Q: What does r²SCAN+rVV10 on rev-vdW-DF2 geometries give for an ordered monolayer of the phosphonic acid C8H19O3P (R-PO(OH)2 → RPO3* + H2, R = octyl) on unmodified silver (111) (remark: this kind of calculation missed its lab check)?
A: The grafting density giving the lowest per-molecule energy (of 3.47, 3.97 and 4.63) is 3.47 molecules/nm².

Task: estimate the B3LYP-D4/C-PCM result for the first transition state in the aqueous oxidation of the Si-H bond of SiH(GeH3)2-H (a cluster model of SiGe) by H2O2 with F⁻ (3 further explicit waters, etchant at 1 mol/L, its parts already together, multistep oxidation; at this point: Si-O forms and 2 H transfers).
Answer: Si-H bond distance (bond to the leaving group) 1.485 Å, magnitude of the imaginary vibrational frequency 121 cm-1, length of the forming Si–O bond 2.260 Å and angle between the incoming and leaving groups at the reaction center 80 deg

Q: What does HISS give for a single N<sub>2</sub> molecule in an interstitial position in amorphous 1:1 In-Ga oxide (mean over sites next to voids) (remark: a learned potential made the glass; not checked against measurements; a lower hop is often missed; one hop doesn't show how mobile it is)?
A: The lowest single-jump migration energy E<sub>m</sub> of N<sub>2</sub> (charge 0) is 2.15 eV.

Q: What does hybrid DFT (HSE06) give for a Ca-on-Ga substitution adjacent to a vacancy on the Ga sublattice (CaGa–VGa) in β-Ga<sub>2</sub>O<sub>3</sub> (at Ga sites with 4 O neighbors (average 1.84 Å) and 6 O neighbors (average 2.00 Å), spin moment 1 μB in the +1 charge state and 2 μB in the 0 charge state) (remark: the same atoms are lower as another defect; the spin is unsure; may be a broken-symmetry spin state)?
A: The (0/+) thermodynamic transition level above the valence band edge is 1.09 eV and the (0/+) thermodynamic transition level below the conduction band edge is 3.11 eV.

Q: What does r²SCAN+rVV10 give for a vacuum-separated HfO<sub>2</sub> (010) slab containing 6 cation planes and constructed from the non-centrosymmetric orthorhombic structure (space group Pca2_1) (polar axis c, 2×1 cell, bare, doped with 2 Y for Hf and 1 O vacancy per 53 Å² cell, dopants in the outermost cation layer at the face with the higher vacuum level before doping) (remark: not checked against measurements; the k-mesh can miss a band edge)?
A: The ionization potential, face with the higher vacuum level before doping is 6.35 eV, the ionisation energy at the face with the lower vacuum level before doping is 8.12 eV, the EA of the face with the higher vacuum level before doping is 2.60 eV, the electron affinity at the face with the lower vacuum level before doping is 4.37 eV and the calculated E<sub>gap</sub> (counting any surface states) is 3.75 eV.

Q: What does r²SCAN with semicore states give for a Ga atom (bonded to 4 O at 1.79 to 1.87 Å) (the higher in coupling of 2 such) in amorphous Ga-Zn mixed oxide with a molar Ga-to-Zn ratio of 2:1 (defect-free quenched configuration #4) (remark: such values missed their lab check; a learned potential made the glass)?
A: The ⁷¹Ga quadrupole coupling constant (C_Q) is 23.9 MHz.

Q: What does HISS give for near-interfacial C-site Si in the Al<sub>2</sub>O<sub>3</sub>/4H-SiC(0001) system (3.2 Å into the 4H-SiC from interface 2, the C face, (000-1), of 4H-SiC against Al2O3, at a site bonded to 4 Si, Fermi level at the VBM of 4H-SiC, against Si and graphite) (remark: one site in one model; not checked against measurements)?
A: The formation energy (q = +2) is 3.17 eV, the formation energy (q = +1) is 3.01 eV, the formation energy (q = 0) is 3.50 eV, the formation energy (q = -1) is 6.92 eV and the formation energy (q = -2) is 9.12 eV.

Task: estimate the DD-r²SCAN result for a Mn-on-Sn substitution (MnSn) in rutile SnO<sub>2</sub> (net spin moment: 4 μB for charge +1, 3 μB for charge 0) (remark: such values missed their lab check).
Answer: vertical emission energy for radiative electron capture at charge state +1 1.82 eV and vertical photoionization energy for hole emission from charge state +1 2.17 eV

Q: What does r²SCAN+rVV10 give for a bilayer of α-In2Se3-type Al2Se3 (fourfold side up) on α-In2Se3-type Al2Se3 (fourfold side down) in AbBcA BcAaB stacking (sites lettered from the bottom, anions in capitals) (remark: not checked against measurements)?
A: The VBM with respect to the top-side vacuum level (at 0.24 of the way from Γ to M) is -4.887 eV, the VBM weight on layer 1 from the bottom is 50 %, the VBM weight on layer 2 from the bottom is 50 %, the energy of the conduction band bottom at M with the top-side vacuum level set to zero is -2.941 eV, the layer-resolved CBM weight (layer 1, numbered bottom to top) is 50 % and the layer-resolved CBM weight (layer 2, numbered bottom to top) is 50 %.

Q: What does r²SCAN molecular dynamics give for one impact of a neutral 5 eV H atom on pristine MgO(100) (incident along the normal, aimed at a point 0.1 Å from the highest Mg atom, on a line that passes 0.10 Å from Mg at the top and 0.09 Å from O 2.1 Å below the top, slab at 0 K, depths below the host's highest atom, negative above it) (remark: one trajectory, not a mean)?
A: The projectile depth at 0.3 fs is -3.31 Å, the projectile depth at 2.3 fs is -2.68 Å, the projectile depth at 4.3 fs is -2.05 Å, the projectile depth at 6.4 fs is -1.42 Å, the projectile depth at 8.7 fs is -1.02 Å and the projectile depth at 10.3 fs is -1.23 Å.

Q: What does HSE06 on r²SCAN geometries give for an additional nickel atom in the amorphous TiSi<sub>2</sub>O<sub>6</sub> matrix (mean of per-cell minimum-energy sites) (remark: not checked against measurements; a learned potential made the glass; an electronic state is unsure)?
A: The (0/+) thermodynamic transition level above the valence band edge is 4.35 eV.

Task: estimate the DD-RSH-CAM result for a Sb-on-Al substitution (SbAl) in cubic ordered In<sub>0.25</sub>Al<sub>0.75</sub>P (P-43m) (chemically ordered alloy).
Answer: highest thermodynamically stable charge state 2 e and lowest stable charge state -1 e

Task: estimate the DD-PBE0 on HSE06 geometries result for a Ba-on-Hf substitution adjacent to a S-on-O substitution (BaHf–SO) in monoclinic HfO<sub>2</sub> (P2<sub>1</sub>/c) (charge -1, spin 1/2, on the O site with 3 Hf at a mean 2.08 Å, about C1 symmetry, nucleus: Hf with 7 O at 2.05 to 2.29 Å, 3.39 Å from the atom with the most spin) (remark: this charge is never the stable one).
Answer: site spin magnetisation (Voronoi-cell integration) -0.005 electrons

Q: What does r²SCAN+rVV10 give for the band of the skeletal bend at C bonded to three C and N (mixed with the skeletal bend at SiH2 bonded to N and O; the 3rd highest in wavenumber of 3 such; one mode per cell) at the reacting site before the step O-SiH2(NHtBu)* + H2O → O-SiH2(OH)* + tBuNH2 (earlier: SiH2(NHtBu)2 binds at O-H and loses NHtBu as tBuNH2) on amorphous InGaZnO4 with 6.9 OH per nm² (1.2 nm² cell) (remark: one small patch, and a learned potential made the glass)?
A: The portion of the band attributable to the stated motion is 28 %.

Task: estimate the rev-vdW-DF2 result for atomic H adsorbed on Si-terminated CoSi2(111) precovered with 5.4 Co per nm² (1.12 nm² cell) (remark: this method missed its lab check on clean surfaces).
Answer: formation energy referenced to gas-phase H<sub>2</sub> -0.25 eV and coverage-induced change in adsorption energy from the clean surface (positive if weaker) 0.10 eV

Q: What does r²SCAN+rVV10 give for the removal of one surface atom as GeCl(g) on H-terminated Ge(110) surface, one H atop each top Ge atom, after Cl substitution of 2.2 H nm⁻² (surface area of 1.36 nm² per cell) (remark: not checked against measurements; an upper bound)?
A: The removal energy of the most easily removed site found, with surface species providing any ligands is 4.61 eV.

Task: estimate the hybrid DFT (HSE06) result for a Ge-on-Ga substitution adjacent to a Mn-on-Ga substitution (GeGa–MnGa) in GaN (charge +1, spin 2, about C1 symmetry, nucleus: Ga with 4 N at 1.93 to 1.95 Å, 3.21 Å from the atom with the most spin) (remark: the isotropic part lacks core polarization).
Answer: gallium-69 contact hyperfine constant 14.9 MHz and Ga-69 dipolar hyperfine constant A<sub>dip</sub> (A∥ = A<sub>iso</sub> + 2A_dip) 1.03 MHz

Q: What does optB88-vdW//rev-vdW-DF2 give for Al(CH3)2Cl adsorbed on Al-terminated γ-TiAl(110) precovered with 17.5 Al per nm² (in-plane cell area 1.37 nm²) (remark: the same calculation in rev-vdW-DF2 missed its lab check on clean surfaces; an adsorbed state may be short-lived)?
A: The E<sub>ads</sub> (negative if bound) is -1.19 eV and the coverage-induced change in adsorption energy from the clean surface (positive if weaker) is 0.09 eV.

Task: estimate the DFT (PBEsol) result for polar orthorhombic (Pca21) Hf0.5Zr0.5O2 with Mg on 3.12% of the cation sites, compensating vacancies on 1.56% of the O sites and uncompensated vacancies on 1.56% of the O sites (stress-free, one quasi-random Zr16Hf15MgO62 cell) (remark: not checked against measurements).
Answer: bulk modulus (Voigt–Reuss–Hill average) 201 GPa and shear modulus (Voigt–Reuss–Hill average) 98 GPa

Q: What does r²SCAN+rVV10//rev-vdW-DF2 give for the reaction SiF<sub>4</sub>* → SiF<sub>3</sub>* + F* on Si-terminated MnP-type RhSi(011) (axes b < a < c) precovered with 15.2 Si per nm² (in-plane cell area 1.58 nm²) (remark: the same calculation in rev-vdW-DF2 missed its lab check on clean surfaces' barriers; it binds differently on the clean surface)?
A: The TS energy shift, covered minus clean surface, gas-referenced is 0.18 eV.

Task: estimate the DFT (r2SCAN) result for GaAlAs2 (P-4m2) with C on 6.25% of the Ga sites (6.8×10²⁰ cm⁻³) (ordered alloy, periodic array of neutral dopants, at the undoped r2SCAN lattice, no spin-orbit coupling) (remark: not checked against measurements; one dopant per cell can't show mixed charge states).
Answer: number of free carriers each dopant contributes to the host bands 0.00

Task: estimate the PBEsol on HSE06 geometries result for a Ti-on-Ga substitution (TiGa) in GaAs (charge 0, spin 1/2, about D2d symmetry, nucleus: Ti with 4 As at 2.51 to 2.52 Å, part of the defect and with the most spin) (remark: not checked against measurements; a mean over unlike nuclei or directions; another electronic state than HSE06's).
Answer: quadrupole coupling constant eQV_zz/h for titanium-47 -8.71 MHz

Q: What does HSE06-D3(BJ)//r²SCAN+rVV10 give for the etch reaction BaF2(s) + 2 H(Me2amd)(g) → Ba(Me2amd)2(g) + 2 HF(g) (Me2amd = N,N'-dimethylacetamidinate) of periodic bulk crystal of BaF<sub>2</sub> (Fm-3m) (remark: only r2SCAN+rVV10 has a lab check's verdict)?
A: The total reaction energy per atom removed is 5.29 eV.

Q: What does G0W0@ωB97X-D3(BJ)//ωB97X-D3(BJ) give for gaseous NbCl5(thf) (name: pentachloro(tetrahydrofuran)niobium) (remark: not checked against measurements)?
A: The BE of occupied level 7 (levels counted from the highest, degeneracies grouped) is 13.0 eV, the BE of occupied level 8 (levels counted from the highest, degeneracies grouped) is 13.0 eV, the BE of occupied level 9 (levels counted from the highest, degeneracies grouped) is 13.0 eV, the BE of occupied level 10 (levels counted from the highest, degeneracies grouped) is 13.1 eV, the BE of occupied level 11 (levels counted from the highest, degeneracies grouped) is 13.4 eV and the BE of occupied level 12 (levels counted from the highest, degeneracies grouped) is 13.4 eV.